Calculated properties

Q: What does PBEsol+D3(BJ) give for orthorhombic BaZnInGa2 (space group Imm2)?
A: The volume per atom is 22.1 Å^3/atom.

Q: What does MACE-MPA-0 (machine-learned potential) give for monoclinic MnPtPdNi (space group P2/m)?
A: The E_form is -0.15 eV/atom.

Task: estimate the r²SCAN result for monoclinic Ta2Mo5 (space group C2/m).
Answer: average nearest-neighbor distance at the 8-coordinate Ta site 2.782 Å

Task: estimate the SCAN result for trigonal PbMn2F6 (space group P-31m).
Answer: net spin moment 1.11 μ_B/atom